Calculated properties

perovskite-type SrTiO3/SrHfO3 superlattice with (110) interfaces, 1/3 stacking of cation planes, fully relaxed cell, P21 symmetry, pseudocubic setting a ≤ b / DFT-LDA (remark: the same calculation in PBEsol on the r2SCAN+rVV10 structure missed its lab check) / optical relative permittivity parallel to a: 4.78 / clamped-ion permittivity along the b axis: 4.78 / c-axis electronic dielectric constant: 4.64
the reaction Ni(CH2CHCH2)2* → Ni(CH2CHCH2)(CH2CHCH)* + H* on Si-terminated NiSi2(111) precovered with 7.8 Cl per nm², 1.15 nm² cell / rev-vdW-DF2 (remark: the surface itself rearranges; the layer rearranges into a higher form than its reference, and a lower one may exist) / breaking C-H bond distance at the TS: 1.74 angstrom / ν‡ (magnitude of the imaginary frequency, fixed slab): 693 cm^-1 / Q_ads^TS (Bader, net): -0.28 e / ZPVE correction to the forward barrier height: -0.18 eV
amorphous In-Ga-Zn oxide (In:Ga:Zn = 5:1:3), O atom (bonded to 4 In; 3.31 Å from the defect) at an O vacancy with one H 3.8 Å away (charge -1; as H on metal; the missing O was bonded to 1 Ga and 2 Zn; the metals nearest to the vacant site are In at 1.6 Å, In at 1.8 Å, Zn at 1.9 Å, Zn at 3.5 Å and In at 3.6 Å) / HSE06 on r2SCAN geometries (remark: such values missed their lab check; a learned potential made the glass; it may ionize in a larger cell; metals trap two of the electrons, and in HSE06 such forms are almost never as stable as charge +1) / ¹⁷O C_Q: 2.83 MHz
initially bare W(110), after adsorbing 1.2 N per nm², reaction 1/2 N2(g) → N(surface), 0.85 nm² cell / rev-vdW-DF2//r2SCAN+rVV10 (remark: r2SCAN+rVV10 missed its lab check) / mean ΔE_rxn from zero up to this coverage: -1.95 eV